With DFT-r2SCAN, we obtain for Hf2RuZn [P4/mmm, No. 123] a density of states at the Fermi level with spin-orbit coupling of 0.29 per eV per atom and an E_coh with spin-orbit coupling of 5.40 eV atom⁻¹.
With r2SCAN+rVV10, we obtain for the 119Sn Mössbauer spectrum of CaSnP [P4/nmm] a Sn Mössbauer isomer shift with respect to CaSnO3 or SnO2 of 2.23 mm/s, a QS(Sn) of 1.20 mm/s, an electric field gradient Vzz at Sn of -14.5 ×10²¹ V/m² and an EFG asymmetry parameter η at the Sn site of 0.00.
With r2SCAN+rVV10, we obtain for KMnScTe3 [Cmcm, No. 63] an a-axis hole effective mass of 0.33 m_e, a hole effective mass along c of 1.6 m_e and a mh* (∥ b) of 2.2 m_e.
With DFT-r2SCAN, we obtain for Y3PtZn3Ge2 [P-62m, No. 189] a cell volume per atom of 19.6 Å³ per atom.
With r2SCAN+rVV10 shifted to the HSE06 gap, we obtain for KGdSe2 [R-3m, No. 166] a static index of refraction (electronic only) of 2.30, an ε∞ of 5.29, a 589 nm refractive index of 2.46, a Δn (long-wavelength limit) of 0.134, a 589 nm birefringence of 0.189 and an Abbe number of 10.
With r2SCAN+rVV10, we obtain for KCaPSe4 [P21/m, No. 11] an E_f of -1.13 eV atom⁻¹.
With DFT-r2SCAN, we obtain for Rb2AlH5 [P4/mmm, No. 123] an ab-plane effective electron mass of 0.55 m_e and an electron effective mass along c of 0.51 m_e.
With DFT-r2SCAN, we obtain for Cu2NbGe [P4/mmm, No. 123] an imaginary part of the dielectric constant due to interband transitions at 3 eV of 19 and an imaginary part of the dielectric constant due to interband transitions at 5 eV of 12.
Calculations on KCuCrF6 [P21/c] with r2SCAN+U yield a bulk modulus K of 48 GPa.
With r2SCAN+rVV10, we obtain for C4H12Cl4S2Sn [P21/c, No. 14] a tin 5s occupation number per atom of 1.1, a centroid of the occupied Sn 5s PDOS (E_VBM = 0) of -7.58 eV, a tin 5p occupation number per atom of 1.8, a carbon 2p occupation number per atom of 3.4, a hydrogen 1s occupation number per atom of 0.6 and a centroid of the occupied H 1s PDOS (E_VBM = 0) of -4.57 eV.
Calculations on BaPdSn2Ge [I4mm, No. 107] with DFT-r2SCAN yield a bulk modulus K of 66 GPa.
Calculations on Cr3O5 [C2/c] with r2SCAN+U yield an elastic modulus c44 of 121 GPa, an elastic modulus c55 of 121 GPa, an elastic modulus c66 of 122 GPa, an elastic modulus c15 of 59.1 GPa, an elastic modulus c25 of 3.6 GPa and an elastic modulus c35 of -17.3 GPa.
Calculations on Hf2CoPdCu2Al2 [P-4m2, No. 115] with DFT-r2SCAN yield a hafnium 5d occupation number per atom of 3.3, an occupied Hf 5d band centre relative to EF of -2.77 eV, a cobalt 3d occupation number per atom of 7.8, an occupied Co 3d band centre relative to EF of -2.37 eV, a palladium 4d occupation number per atom of 9.2 and an occupied Pd 4d band centre relative to EF of -4.04 eV.
With DFT-r2SCAN, we obtain for silver(I) phosphate [Pmn21, No. 31] an electron effective mass of 0.49 m_e.
Calculations on C19H16N2O [P-1, No. 2] with DFT-HSE06 yield a calculated band gap Eg of 3.61 eV.
Calculations on NaV2Br6 [C2/m, No. 12] with r2SCAN+U+rVV10 yield a plasma frequency of 0.44 eV, an rms electron group velocity at EF of 0.81 ×10⁵ m/s, a ρ0 × λ of 225 ×10⁻¹⁶ Ω m², a lowest Drude plasma frequency of 0.23 eV, a maximum plasma energy ħω_p of 0.58 eV and a product of bulk resistivity and mean free path (ρ0λ) along the optimal axis of 139 ×10⁻¹⁶ Ω m².